Computed values

| compound | case | functional | internuclear distance of the ruthenium-hydrogen bond [Å] | shortest Ru–Ru bond length [Å] | largest bonded Ru–Ru distance [Å] | closest Ru–C contact distance to the adsorbate [Å] | longest Ru–C bond length to the adsorbate [Å] |
|---|---|---|---|---|---|---|---|
| bare Ru(0001) | surface Ru atom (bonded to H and 9 Ru, and to 2 C of the adsorbate; 0.1 Å above the adsorbate-free surface's top heavy atom) beside intact adsorbed 3-hexyne, coverage 0.99 per nm² | r2SCAN+rVV10 | 2.07 | 2.61 | 2.81 | 2.22 | 2.57 |